Compound  Space group  Theory  Shortest Co–Pt distance [Å]  Shortest Fe–Pt distance [Å]  Closest Pt–Pt contact distance [Å]
FeCo2Pt9  P4/mmm  r²SCAN  2.73  2.74  2.74